Simulation summary

1. hexagonal MnNiGe, -2% equibiaxial strain in (0001): DFT (LDA) density of states within about 0.2 eV of the Fermi level 0.639 states/eV per atom, spin polarisation near the Fermi level -10.86 %, largest spin moment on one atom 2.432 μB
2. Cd1 Cl6 Mg2 in C2/m: GLLB-SC electron effective mass 0.70 electron masses
3. ordered Si0.5Ge0.5 in R-3m: GW (G0W0 from PBE) theoretical band gap 0.9 eV; vs measured: Si0.5Ge0.5 (alloy, amorphous): optical gap 1.45 eV (film, hydrogenated a-Si,Ge:H, about 50 at.% Ge, glow discharge, Tauc plot)
4. La1 O4 Ta1 in P2/c: BLYP theoretical smallest direct gap 3.966 eV